Computed values

- (100) Ta2CoSi2 surface (#12), 12.6 Å film: r2SCAN DOS near EF (about ±0.2 eV) 0.553 states/eV per atom
- Hf3ZrN2 (#164): r2SCAN a 6.477 angstrom, c-axis length 5.192 angstrom
- (010) Hf4CN surface (#65), 15.1 Å film: PBEsol DOS near EF (about ±0.2 eV) 0.624 states/eV per atom
- Ga4AlN2P3 (Cm): mBEEF calculated energy band gap 0.00 eV
- Ir5CuAl4 (P4/mmm), (110) surface, 6.3 Å film: HSE06 (remark: doubtful: it includes the strain energy of another functional's geometry) E_surf 2.49 J/m2
- Pt3Cu2Al10 (C2/m), neutral Pt-on-Al antisite (site 1 of 5), 45-atom cell, from the pure elements: PET-OMAD-S (machine-learned potential) energy of formation 1.07 eV
- alpha-silver gallate, gold substitutional on gallium (Au_{Ga}), 1 in 7: r2SCAN a 3.034 angstrom, c-axis length 18.68 angstrom, ⟨dNN⟩ (dopant site, 6-fold coordination) 2.184 angstrom, relative variation of the volume per atom 3.173 %
- Sc2Ni6B (Fm-3m), (111) surface, 17.3 Å film: HSE06 E_vac − EF 4.44 eV
- (100) Ta4Ga2N surface (#55), 10.8 Å film: r²SCAN+SOC DOS near EF (about ±0.2 eV) 0.572 states/eV per atom
- (111) Hf2Rh6C surface (#225), 9.2 Å film: HSE12 (remark: doubtful: it includes the strain energy of another functional's geometry) E_surf 2.55 J/m2
- SrPb3Ti4O12 (#38), aluminum substitutional on lead (Al_{Pb}) (site 1 of 3), 1 in 6: HSE06 calculated maximum bandgap in the neighbourhood of the Fermi energy 2.720 eV, calculated energy of the lowest unoccupied state relative to the highest occupied state 0.191 eV, total spin moment per cell 1 μ_B, maximum atom-resolved spin moment 0.254 μ_B
- Mg2Rh6C (#225), phosphorus substitutional on carbon (P_{C}), 1 in 4: r²SCAN+SOC ΔE_sub -1.24 eV